- ZrSnSe4 (Pmn21, #31), 2D slab, thickness of 2 layers: TM density of states within about 0.2 eV of the Fermi energy 0.224 states/eV per atom
- LaNiGe3 (I4mm, #107): rMGGAC density of states within about 0.2 eV of the Fermi energy 0.228 states/eV per atom
- Y6BiSe5 (C2/m, #12), (010) surface, 18.4 Å thick film: r²SCAN density of states within about 0.2 eV of the Fermi energy 0.438 states/eV per atom
- Fe2Co3Ni2 (R3m, #160), (11-20) surface, 4.9 Å thick film: r2SCAN+rVV10 density of states within about 0.2 eV of the Fermi energy 0.791 states/eV per atom, degree of spin polarisation around EF -61.70 %, highest spin magnetic moment among all atomic sites 3.272 μB
- GeSiC (Cm, #8), (010) surface, 6.6 Å thick film: HSE06 density of states within about 0.2 eV of the Fermi energy 0.234 states/eV per atom
- La4Au2Ag3 (P-3m1, #164): GGA-PBEsol density of states within about 0.2 eV of the Fermi energy 0.742 states/eV per atom, G_VRH 18.21 GPa, VRH-averaged elastic modulus E 49.91 GPa, elastic constant C11 108.0 GPa, elastic constant C12 70.98 GPa, elastic constant C13 42.26 GPa
- LaPdGaAl (R3m, #160), (11-20) surface, 4.2 Å thick film: LDA density of states within about 0.2 eV of the Fermi energy 1.219 states/eV per atom
- Rh4Ni (Immm, #71): MS0 density of states within about 0.2 eV of the Fermi energy 1.290 states/eV per atom
- UPt3 (P63/mmc), (0001) surface, 7.4 Å film: LDA density of states within about 0.2 eV of the Fermi energy 1.888 states/eV per atom, degree of spin polarisation around EF 84.13 %, highest spin magnetic moment among all atomic sites 1.542 μB
- Hf2TiSe4Te2 (Cm, #8), 2D slab, thickness of 2 layers: rev-vdW-DF2 density of states within about 0.2 eV of the Fermi energy 0.270 states/eV per atom
- CaCuBi (P4/nmm, #129), (100) surface, 11.3 Å thick film: r²SCAN density of states within about 0.2 eV of the Fermi energy 0.120 states/eV per atom
- MoRh4 (I4/m, #87), (110) surface, 8.5 Å thick film: r²SCAN density of states within about 0.2 eV of the Fermi energy 1.179 states/eV per atom
- TmHg (Pm-3m, #221): GGA-PBEsol density of states within about 0.2 eV of the Fermi energy 4.465 states/eV per atom, mean Fermi speed 0.873 10⁵ m/s, degree of spin polarisation around EF -87.55 %, highest spin magnetic moment among all atomic sites 1.273 μB
- Ni2AuGa (Pmma, #51): GGA-PBEsol density of states within about 0.2 eV of the Fermi energy 0.530 states/eV per atom, G_VRH 47.88 GPa, VRH-averaged elastic modulus E 132.4 GPa, ν_VRH 0.383, longitudinal wave velocity of the polycrystalline aggregate 4.481 km s⁻¹, S-wave velocity of the polycrystalline material 1.954 km s⁻¹
- Ti6RuCu5 (Cmm2, #35), (010) surface, 19.6 Å thick film: HISS density of states within about 0.2 eV of the Fermi energy 0.535 states/eV per atom
- CoFe (Pm-3m): GGA-PBEsol density of states within about 0.2 eV of the Fermi energy 0.819 states/eV per atom, mean Fermi speed 3.235 10⁵ m/s, degree of spin polarisation around EF -67.12 %, highest spin magnetic moment among all atomic sites 2.683 μB, MAE (positive for easy axis) 0.000 meV/atom, magnetocrystalline anisotropy energy per unit volume (positive values favor an easy axis) 0.000 MJ/m³ [measured: ordered moment = 3 μB (CuZn type, for Fe, ordered state); Fe0.5Co0.5 (alloy): magnetic anisotropy constant = -0.0068 MJ/m³ (293 K, K1)]
- YCuBC (P4/nmm, #129), (100) surface, 3.5 Å thick film: GGA-PBEsol (remark: doubtful) density of states within about 0.2 eV of the Fermi energy 0.426 states/eV per atom
- MgCo5Ga4 (P4/mmm, #123), (110) surface, 8.1 Å thick film: GGA-PBEsol density of states within about 0.2 eV of the Fermi energy 1.062 states/eV per atom, degree of spin polarisation around EF -49.15 %
- Rh3Cu4 (I4/mmm, #139), (110) surface, 5.7 Å thick film: LDA density of states within about 0.2 eV of the Fermi energy 1.422 states/eV per atom
- La3RuIn (P63/mmc, #194): r²SCAN density of states within about 0.2 eV of the Fermi energy 0.528 states/eV per atom
- Sc2RuBi (P4/mmm): r²SCAN (remark: doubtful) density of states within about 0.2 eV of the Fermi energy 0.254 states/eV per atom, mean Fermi speed 7.405 10⁵ m/s
- WMo3ReS10 (Cm), sheet, 2 layers: rVV10 density of states within about 0.2 eV of the Fermi energy 0.446 states/eV per atom
- W3MoCr2 (P4/mmm, #123): HLE17 density of states within about 0.2 eV of the Fermi energy 0.519 states/eV per atom
- NiAs-type CoS: r2SCAN+rVV10 density of states within about 0.2 eV of the Fermi energy 0.563 states/eV per atom, mean Fermi speed 3.750 10⁵ m/s
- TaWN (P4/nmm), (100) surface, 6.1 Å film: r2SCAN+SOC density of states within about 0.2 eV of the Fermi energy 0.619 states/eV per atom
- ZrPt6Zn5 (Cmmm, #65), (010) surface, 12.0 Å thick film: r²SCAN density of states within about 0.2 eV of the Fermi energy 0.475 states/eV per atom
- BaFeSi3, (100)-oriented film, ~8 Å thick, indexed on the ordered crystal's axes: LDA density of states within about 0.2 eV of the Fermi energy 0.899 states/eV per atom, degree of spin polarisation around EF -26.37 %, highest spin magnetic moment among all atomic sites 1.759 μB
- CaRuGa2 (R-3m, #166), (11-20) surface, 8.4 Å thick film: r²SCAN density of states within about 0.2 eV of the Fermi energy 0.555 states/eV per atom
- Sc3TeSe (P21/m, #11), (010) surface, 5.8 Å thick film: TASK (remark: doubtful: the cell's symmetry or starting geometry may have kept it from a lower structure) density of states within about 0.2 eV of the Fermi energy 0.846 states/eV per atom
- Fe2Ni5 (C2/m), (100) surface, 15.0 Å film: r²SCAN density of states within about 0.2 eV of the Fermi energy 0.930 states/eV per atom, degree of spin polarisation around EF -70.29 %, highest spin magnetic moment among all atomic sites 3.015 μB
- Pd2NiAu3Sn6 (C2/m), (110) surface, 8.1 Å film: OFR2 density of states within about 0.2 eV of the Fermi energy 0.543 states/eV per atom
- MgScAu2, (110)-oriented film, t ≈ 9 Å, outermost Au atoms replaced with Zn: r²SCAN density of states within about 0.2 eV of the Fermi energy 0.639 states/eV per atom